First-principles data

HSE06 (partly with r²SCAN force constants) + T-matrix predicts that C on the O site (CO) in beta-Ga2O3 (No. 12) (3-fold O site with 2 tetrahedral Ga neighbors, q = +4, C relaxes off-site into a C_i–V_O-like configuration) (remark: not checked against measurements; the defect's scattering is probably a little low; a weak resonance can come from the cell's size; rough, as an atom is too loosely held to be harmonic) has a resonance frequency for phonon scattering of 0.27 THz. r²SCAN+rVV10 predicts that Si(nPr)Cl3 adsorbed on amorphous SiO2 with 4.1 F per nm² (coverage 0.69 × 10¹⁴ cm⁻², molecular state) (remark: not checked against measurements; one small patch, and a learned potential made the glass; the surface is metastable, as it has a lower form) has an adsorbate binding energy E_b (more negative = stronger binding) of -0.62 eV. HSE06 gives wurtzite AlN alloyed with Zn and Ta at 25% and 12.5% of the cation sites, respectively (fully relaxed, single Al30Zn12Ta6N48 SQS) a piezoelectrically stiffened longitudinal sound velocity along the c axis of 7.65 km/s. ωB97M-V/SMD//B3LYP-D4 gives the aqueous cleavage of the Si-O bond of Si(OSi(OH)3)2F-OSi(OH)3 (a cluster model of SiO2) by HF (3 further explicit waters, etchant at 1 mol/L, associative path) (remark: this method missed its lab check) a relative electronic energy of the pre-reactive complex (separated reactants set to zero) of -57.0 kJ/mol, an electronic energy of the first transition structure (Si–F formation accompanied by H transfer) measured from the reactants at infinite separation of -13.9 kJ/mol, a ΔE_el (separated reactants → INT1 adduct) of -32.9 kJ/mol, a second-step (H transfer) transition-state electronic energy relative to the reactants at infinite separation of -14.1 kJ/mol, a relative electronic energy of the second intermediate (adduct, separated reactants set to zero) of -31.0 kJ/mol and a relative electronic energy of TS3 (Si-O scission, separated reactants set to zero) of -30.8 kJ/mol. r²SCAN + one-dimensional multiphonon theory with HSE06 coupling gives N in an interstitial position (N_i) in zincite (OZn) (M_tot = 2 μ_B at q = +1, M_tot = 1 μ_B at q = 0) (remark: from an extrapolated curve; other routes probably dominate; such values missed their lab check badly, and real capture can be far faster) a direct multiphonon-emission cross section for conduction-band electron capture at room temperature, q = +1 of 5.8e-20 cm². PBEsol predicts that Cd on Ta's site in θ-TaN (P-6m2) (remark: not checked against measurements) has an Ω_rel of 3.5 Å³, a dE_f/dε for biaxial strain in the (001) plane, tension positive of -198 meV/% and a strain derivative of the defect formation energy under uniaxial tension along [100] of -70 meV/%. HSE06 + one-dimensional multiphonon theory gives a substitutional Se dopant neighboring a substitutional Se dopant (SeSi–SeSi) in Si-I (M_tot = 1 μ_B at q = +1, M_tot = 0 μ_B at q = 0) (remark: depends on the cell's size; from an extrapolated curve; other routes probably dominate; such values missed their lab check badly, and real capture can be far faster) a direct multiphonon-emission cross section for conduction-band electron capture at room temperature, q = +1 of 8.5e-16 cm², a direct multiphonon-emission cross section for conduction-band electron capture at 150 K, q = +1 of 4.8e-16 cm², a direct multiphonon-emission cross section for conduction-band electron capture at 450 K, q = +1 of 1.5e-15 cm², a direct multiphonon electron capture coefficient at room temperature for the defect in charge state +1 of 1.8e-08 cm³/s and an apparent activation energy for thermally activated electron capture, from σ_n(T) near 300 K, capture at charge +1 of 0.03 eV. RPBE predicts that a cluster of 5 cobalt atoms on the ruthenium (0001) surface with a quarter monolayer of oxygen ordered (2×2) in hcp hollow sites (no reaction with the surface) (remark: the same calculation in r2SCAN+rVV10 missed its lab check; rests on an intact structure that is metastable against reacting with the surface) has an energy of the heaped or upright form less the flat-lying form of 0.13 eV. r²SCAN-D4/SMD//B3LYP-D4 gives the aqueous cleavage of the Si-N bond of Si(OH)2-NH in the ring Si(OH)2NH(SiH2NH)3 (a cluster model of silicon nitride) by acid hydrolysis with H3O⁺ (3 further explicit waters, etchant at 1 mol/L, associative path) (remark: this method missed its lab check) a Gibbs free energy of the reactant complex relative to the separated reactants at 25 °C of 15.9 kJ/mol, a first transition-state free energy referenced to the reactants at infinite separation (silicon–oxygen bond formation, 25 °C) of 41.0 kJ/mol, a G_rel of the 1st intermediate (adduct, T = 25 °C, referenced to separated reactants) of 36.2 kJ/mol, a Gibbs free energy of the second intermediate (adduct) relative to the separated reactants at 25 °C of 38.9 kJ/mol and a relative Gibbs energy of the post-reaction complex (25 °C, separated reactants as zero) of -35.9 kJ/mol. LAK on r²SCAN geometries predicts that the F-43m InAs host with carbon incorporated at 3.12% of the arsenic lattice positions (5.6×10²⁰ cm⁻³) (ordered neutral dopants, r2SCAN+rVV10 lattice parameters of the pristine host, spin-orbit coupling neglected) (remark: not checked against measurements) has a number of free holes per dopant atom of 1. r2SCAN gives an O atom (bonded to 1 In, 2 Ga and 1 Zn; 3.77 Å from the defect) at an O vacancy holding two H (charge 0; as two H on metals; the missing O was bonded to 3 Ga; nearest metals Ga at 1.6 Å, Ga at 2.1 Å, Ga at 2.8 Å, Ga at 2.9 Å and Zn at 3.3 Å) in a-InGaZnO4 obtained at a quenching rate of 3 K ps⁻¹ (remark: not checked against measurements; a learned potential made the glass; includes a lasting rearrangement of the glass; with the core hole its sign may differ) an initial-state oxygen 1s core-electron binding energy minus its mean value in the film without defects of 0.27 eV and a defect-induced initial-state shift in the O 1s binding energy of the same atom of -0.13 eV. rev-vdW-DF2 predicts that BBB* on Al/Rh-terminated RhAl(110) (remark: this method missed its lab check) has an energy of formation from BH3(g) and H2(g) of -1.68 eV. r²SCAN on r²SCAN+rVV10 geometries predicts that a C atom (bonded to O and 3 C; one of 3 alike) of gaseous tris(tert-butoxo)bismuth (Bi(OtBu)3) (isolated-molecule calculation) has a Bader charge on C in the ground state of 0.55 e, a Q_Bader of C (final state, incl. core-hole charge) of -0.53 e and a peak-to-peak variation of the initial-state carbon 1s shift among like atoms of 0.32 eV. PBEsol (partly with r²SCAN force constants) + T-matrix and Boltzmann transport predicts that Ag on Al's site in alpha-Al2O3 (R-3c) (charge -2, Ag relaxed off the site, no free-carrier scattering, 1e20 defects/cm³) (remark: the same calculation in r2SCAN missed its lab check on dopants that give free carriers; the defect's scattering is probably a little low; may not be converged in the phonon mesh) has a lattice thermal conductivity perpendicular to the c axis at room temperature of 24.0 W/(m K) and a phonon thermal conductivity parallel to the c-axis at room temperature of 24.4 W/(m K). HSE06 on r²SCAN+rVV10 geometries gives Si-substituted Pbca Hf0.5Zr0.5O2 (antipolar orthorhombic), Si/(all cations) = 6.25% (in-plane cell vectors of the polar phase's (001) plane scaled by +2% biaxial strain, own orientation of lowest energy, one special quasi-random Hf15Zr15Si2O64 cell) (remark: not checked against measurements) a calculated E_gap (counting any defect levels) of 5.3 eV. transition-state theory on r²SCAN+rVV10 predicts that the reaction O-[C6H11]* + Hf(NMe2)4 → O-Hf(NMe2)3* + [C6H11]NMe2 (Hf(NMe2)4 = tetrakis(dimethylamido)hafnium) at a full inhibitor layer of 3-hexyne (bound by hexyne + H* → C6H11*; 2.7 per nm²), less one molecule per cell, on amorphous TiO2 surface bearing 4.1 OH groups per nm² (surface cell area 1.46 nm², p = 10 Pa) (remark: not checked against measurements; one patch of a glass that a learned potential made; with estimated vibrations) has a log10 A (s⁻¹), reaction from the adsorbed state, 250 °C of 9.4 and a log10 of the first-order rate constant for reaction of the adsorbed species, in s⁻¹, at 250 °C of 4.8. HSE06-D3(BJ)//r²SCAN+rVV10 with a ωB97M-V cluster correction predicts that the etch step (*Si)SiF3 + HF(g) + H2O(g) → *SiH + H2O(g) + SiF4(g) (HF breaking the last Si-Si back bond, with H2O as the proton's relay; once the site has reacted with 2 HF) on H/Si0.5Ge0.5(100)-(2×1) at a coverage of one H on each dimer atom (Si center with initial d(Si–F) = 1.58, 1.59, 1.59 Å and d(Si–Si) = 2.33 Å, breaking the 2.33 Å bond, cell area 1.22 nm²) (remark: r2SCAN+rVV10 missed its lab check on barriers; a higher saddle may lie on the way; one random arrangement of the alloy; the saddle covers only a later part of the step) has an activation energy E_a with respect to the adsorbed reactant state of 1.60 eV and a TS energy relative to isolated reactants of 0.92 eV. r2SCAN predicts that Ni on the B site (NiB) in cubic BN (No. 216) (minimum-energy configuration at every charge state) (remark: not checked against measurements) has a lowest principal value of the defect elastic dipole, q = -1, Fermi energy at the valence-band maximum (expansion positive) of 20.5 eV, an intermediate principal value of the elastic dipole tensor (positive = expansive) for charge state -1, Fermi level at the VBM of 20.5 eV and a maximum eigenvalue of the elastic dipole tensor P_ij for q = -1 and E_F = E_VBM (positive = expansive) of 28.0 eV. binary-encounter-Bethe (BEB) theory on Hartree-Fock orbitals with an ωB97M-V threshold predicts that gaseous MoCl5(SMe2) (name: pentachloro(dimethyl sulfide)molybdenum) (remark: not checked against measurements; its ionization threshold is unsure; Hartree-Fock's electronic state may differ from DFT's) has a peak value of the total electron ionisation cross-section Q_ion of 28.1 Å² and a position of the maximum in the electron ionisation cross-section of 72 eV. PBE0-D3(BJ) on r²SCAN+rVV10 geometries predicts that one Ar atom in ZrO2 (amorphous) (at the bottleneck of one simulation cell, within a ring of 5 Zr and 5 O, centered 1.75 Å from the nearest atom of the unperturbed glass, shortest contact Ar···O 2.45 Å) (remark: not checked against measurements; a learned potential made the glass; bonds of the glass change; a lower path may be missing) has an activation energy of permeability (peak of the lowest-barrier path across the glass, gas-phase reference) of 5.31 eV and an energy barrier for diffusion along the easiest path through the glass (highest point minus lowest-energy site) of 4.05 eV. rev-vdW-DF2 gives COOH(a) → CO2(a) + H(a) on the W(110) facet (remark: this method missed its lab check) an E_a from the adsorbed reactant of 0.70 eV. rev-vdW-DF2 gives H adatom on Mo(110) already carrying 15.2 O atoms/nm² (A = 1.12 nm²) (remark: the surface itself rearranges) a nearest surface Mo distance from adsorbate H of 1.86 angstrom. ωB97X-D3(BJ) predicts that gaseous AsOI2⁺ (singlet, rearranged, cation of: diiodooxoarsenic) has a Hirshfeld charge on As of 0.63 e, a Hirshfeld charge on O of -0.24 e and a Hirshfeld (stockholder) charge of each I atom of 0.30 e. r²SCAN-D4//ωB97X-D3(BJ) predicts that dissociative electron ionisation of an isolated BCl2(NH2) molecule into BCl2⁺, neutral NH2 and 2 outgoing electrons (remark: not checked against measurements) has a reaction threshold energy from thermochemistry at 0 K of 12.93 eV. r²SCAN-D4//ωB97X-D3(BJ) gives the gas-phase ligand exchange Si(CH3)3(N(CH3)2) + AlCl3 → SiCl(CH3)3 + Al(N(CH3)2)Cl2 (remark: not checked against measurements) an enthalpy change from reactants to products at 298 K of -6.8 kJ/mol. ωB97M-V/SMD//B3LYP-D4 gives the first transition state in the aqueous cleavage of the Si-N bond of Si(NH2)2-NH in the ring Si(NH2)2NH(SiH2NH) (a cluster model of silicon nitride) by HF with H3O⁺ (3 further explicit waters, etchant at 1 mol/L, its parts already together, associative path; at this point: Si-F forms and H transfer) a Wiberg bond index of the Si–N bond to the leaving group of 0.75, an IAO atomic charge at the Si centre of 1.75 e, a net atomic charge of the leaving N from IAO population analysis of -1.17 e and a Si-F Wiberg bond order (forming bond) of 0.13. ωB97M-V//ωB97X-D3(BJ) predicts that the gas-phase ion-pair formation e⁻ + VO(OMe)3 → V(OMe)3⁺ + O⁻ + e⁻ (remark: not checked against measurements) has a reaction threshold energy from thermochemistry at 0 K of 11.08 eV. DD-PBE0 gives F-doped amorphous Ga-Zn-O (one F_O, Ga:Zn = 1:5) (original O-site coordination: 1 Ga + 3 Zn at 1.84, 1.96, 2.06 and 2.15 Å, respectively) (remark: a learned potential made the glass; not checked against measurements; one site in one model; the ion has left its site, so it's more like an interstitial near a neutral vacancy) a (+/−) level's depth below the conduction band minimum of 0.32 eV. r²SCAN on HSE06 geometries predicts that B on the Si site (BSi) in orthorhombic N2OSi2 (No. 36) (charge +1, spin 1, about C1 symmetry, nucleus: Si with 1 O at 1.61 Å and 3 N at 1.69 to 1.80 Å, 4.28 Å from the atom with the most spin) has a net spin within the atom's Voronoi cell of -0.005 electrons. HSE06 on r²SCAN geometries predicts that a Zn atom (bonded to 5 O; 2.57 Å from the defect) at interstitial H (charge +1; as a hydroxyl; nearest metals Zn at 2.3 Å, Zn at 2.4 Å, Zn at 2.4 Å, Zn at 2.6 Å and Zn at 2.6 Å) in amorphous ternary oxide containing indium and zinc in a mole ratio of 1 to 3 (remark: such values missed their lab check; a learned potential made the glass) has a nuclear quadrupole coupling constant C_Q of ⁶⁷Zn of -27.5 MHz. r²SCAN+rVV10 predicts that polar orthorhombic HfO2 (space group Pca2₁) (film orientation (001), biaxial strain +1%, switching mode uniform, path via Pbcm with O through the cation planes) has a transition-state volume per cation of 32.51 Å³ and a calculated E_gap (at the transition state) of 4.8 eV. LDA predicts that GaN:B (8.33 cat%), layered hexagonal structure with the layers fixed flat (fully relaxed, single Ga44B4N48 SQS) (remark: not checked against measurements) has an energy relative to the wurtzite-type (B4) structure of 445.1 meV per formula unit.